First-principles data

Task: estimate the r²SCAN result for rhombohedral KLi6TaO6 (space group #166).
Answer: net magnetic moment 0.00 μB per atom